Simulation summary

Crystal & Theory & Remark & Static dielectric constant \\
\hline
melt-quenched amorphous BN:H (45 at.% B, 40 at.% N and 15 at.% H, 2.411 g/cc) & r²SCAN & a learned potential made the glass & 7.17 \\
amorphous Ge31Te57Se12 & r²SCAN & a learned potential made the glass & 21.9 \\
melt-quenched amorphous Si–Al–Y–O–N (25 at.% Si, 12.1 at.% Al, 3.2 at.% Y, 32.8 at.% O and 26.8 at.% N) & r²SCAN & a learned potential made the glass & 8.38 \\
melt-quenched amorphous Zn–Ge–W–O (21 at.% Zn, 10.7 at.% Ge, 6.5 at.% W and 61.8 at.% O) & r²SCAN & a learned potential made the glass & 10.8 \\
amorphous Zr92La8 oxynitride with 5% N & r²SCAN & a learned potential made the glass & 23.5 \\
amorphous As50Te30Se20 & r²SCAN & a learned potential made the glass & 15.6 \\
amorphous Hf65Al35 oxide & r²SCAN & a learned potential made the glass & 15.3 \\
melt-quenched amorphous Ti$_{29}$Si$_{4.3}$O$_{66.7}$ & r²SCAN & a learned potential made the glass & 24.1 \\